Within DFT-r2SCAN, orthorhombic CaGd2O4 (Pnma) is found to have an energy of formation of -3.50 eV per atom.
rhombohedral IOTh (R-3m) was studied in r2SCAN+rVV10, where its energy of formation equals -2.74 eV per atom.